Compound & Symmetry & System & Theory & Remark & Result \\
\hline
zinc-blende GaAs & - & $\mathrm{Si_{As}}$–$\mathrm{V_{Ga}}$ pair, charge -1, spin 1/2, about Cs symmetry, nucleus: Ga with 4 As at 2.45 to 2.47 Å, 2.46 Å from the atom with the most spin & HSE06 hybrid DFT & this charge is never the stable one & Voronoi spin population of the atom 0.012 electrons; PAW-sphere s spin population of the atom -0.003 electrons; N$_d$↑ − N$_d$↓ in the atom's PAW sphere 0.008 electrons \\
HfSiO4 & I41/amd & Al on Si's site next to P on Si's site, charge +1, spin 1/2, about Cs symmetry, nucleus: Hf with 8 O at 2.06 to 2.29 Å, 2.2 Å from the atom with the most spin & DD-PBE0 on HSE06 geometries & - & Voronoi spin population of the atom -0.009 electrons \\
HfZrO$_4$ & Pc & $\mathrm{C_{O}}$–$\mathrm{La_{Hf}}$ pair, polar orthorhombic phase, Hf and Zr in alternate (001) planes, charge 0, spin 1/2, on the O site with 2 Hf and 2 Zr at a mean 2.19 Å, about C1 symmetry, nucleus: Zr with 7 O at 2.00 to 2.58 Å and 1 C at 2.15 Å, 2.15 Å from the atom with the most spin & DD-PBE0 on HSE06 geometries & this charge is never the stable one & Voronoi spin population of the atom 0.003 electrons \\
monoclinic ZrO2 & P21/c & Cl on O's site next to N on O's site, charge -1, spin 1/2, on the O site with 4 Zr at a mean 2.21 Å and the O site with 3 Zr at a mean 2.09 Å, about C1 symmetry, nucleus: Zr with 7 O at 2.06 to 2.30 Å, 5.56 Å from the atom with the most spin & PBEsol on HSE06 geometries & - & Voronoi spin population of the atom 0.008 electrons \\
hexagonal La$_2$O$_3$ & - & $\mathrm{Hf_{La}}$–$\mathrm{V_{O}}$ pair, charge -2, spin 3/2, on the O site with 4 La at a mean 2.39 Å, about C3v symmetry, nucleus: La with 7 O at 2.36 to 2.80 Å, 3.69 Å from the atom with the most spin & HSE06 hybrid DFT & the ground state is unsure & Voronoi spin population of the atom 0.149 electrons; PAW-sphere s spin population of the atom 0.004 electrons; site-projected net spin of p character (PAW sphere) 0.009 electrons; N$_d$↑ − N$_d$↓ in the atom's PAW sphere 0.038 electrons; f-projected spin magnetization within the atom's PAW sphere 0.018 electrons \\
diamond-cubic Ge & Fd$\bar{3}$m & $\mathrm{C_{Ge}}$–$\mathrm{V_{Ge}}$ pair, at the measured lattice, charge -1, spin 1/2, about Cs symmetry, nucleus: Ge with 4 Ge at 2.45 to 2.46 Å, 5.81 Å from the atom with the most spin & PBEsol on HSE06 geometries & sensitive to the k-mesh & Voronoi spin population of the atom 0.010 electrons \\
4H-SiC & - & $\mathrm{C_{Si}}$–$\mathrm{F_{C}}$ pair, 4H polytype, charge +2, spin 1/2, on the hexagonal site of Si and the quasi-cubic site of C, about Cs symmetry, nucleus: Si with 4 C at 1.88 to 1.93 Å, 3.03 Å from the atom with the most spin, mean of 2 alike & r2SCAN on HSE06 geometries & - & Voronoi spin population of the atom 0.017 electrons \\
monoclinic HfO$_2$ & P2$_1$/c & $\mathrm{In_{Hf}}$–$\mathrm{Li_{i}}$ pair, charge +1, spin 1/2, about C1 symmetry, nucleus: Hf with 7 O at 2.07 to 2.19 Å, 2.16 Å from the atom with the most spin & r2SCAN on HSE06 geometries & - & Voronoi spin population of the atom -0.015 electrons \\
β-Si$_3$N$_4$ & - & $\mathrm{Mg_{Si}}$–$\mathrm{P_{Si}}$ pair, charge 0, spin 1/2, about C1 symmetry, nucleus: Si with 4 N at 1.73 to 1.74 Å, 3.31 Å from the atom with the most spin & DD-PBE0 on HSE06 geometries & - & Voronoi spin population of the atom -0.001 electrons \\
tetragonal SrTiO$_3$ & - & point defect $\mathrm{Ir_{Ti}}$, charge 0, spin 1/2, about C1 symmetry, nucleus: Ti with 6 O at 1.88 to 2.03 Å, 3.91 Å from the atom with the most spin, mean of 2 alike & DD-PBE0 on HSE06 geometries & some of the distortion may be the host's own & Voronoi spin population of the atom 0.002 electrons \\
corundum (Al$_2$O$_3$) & - & $\mathrm{C_{O}}$–$\mathrm{F_{O}}$ pair, charge 0, spin 1/2, about C1 symmetry, nucleus: F with 2 Al at 1.84 to 1.90 Å, part of the defect, 2.71 Å from the atom with the most spin & r2SCAN on HSE06 geometries & - & Voronoi spin population of the atom 0.001 electrons \\
α-quartz SiO$_2$ & - & $\mathrm{Zr_{Si}}$–$\mathrm{Na_{i}}$ pair, charge 0, spin 1/2, about C1 symmetry, nucleus: Na with 6 O at 2.14 to 2.47 Å, part of the defect, 3.16 Å from the atom with the most spin & HSE06 hybrid DFT & this charge is never the stable one & Voronoi spin population of the atom 0.004 electrons; PAW-sphere s spin population of the atom 0.001 electrons \\
rutile SnO$_2$ & - & point defect $\mathrm{Ir_{Sn}}$, charge +2, spin 1/2, about D2h symmetry, nucleus: Sn with 6 O at 2.04 to 2.24 Å, 3.77 Å from the atom with the most spin, mean of 4 alike & PBEsol on HSE06 geometries & - & Voronoi spin population of the atom 0.003 electrons \\
cubic Y$_2$O$_3$ & - & $\mathrm{Ge_{Y}}$–$\mathrm{V_{Y}}$ pair, charge -1, spin 1/2, on the Y site with 6 O at a mean 2.28 Å and the Y site with 6 O at a mean 2.28 Å, about C1 symmetry, nucleus: Y with 6 O at 2.24 to 2.33 Å, 5.05 Å from the atom with the most spin & r2SCAN on HSE06 geometries & this charge is never the stable one & Voronoi spin population of the atom 0.001 electrons \\
wurtzite GaN & P6$_3$mc & point defect $\mathrm{Au_{i}}$, charge 0, spin 1/2, about C1 symmetry, nucleus: Au with 2 N at 1.99 to 2.04 Å and 5 Ga at 2.29 to 2.69 Å, part of the defect, 2.29 Å from the atom with the most spin & DD-PBE0 on HSE06 geometries & - & Voronoi spin population of the atom 0.013 electrons \\
C & Fd-3m & Al on C's site next to Be on C's site, charge 0, spin 1/2, about Cs symmetry, nucleus: C with 4 C at 1.53 to 1.55 Å, 2.41 Å from the atom with the most spin & r2SCAN on HSE06 geometries & - & Voronoi spin population of the atom 0.029 electrons \\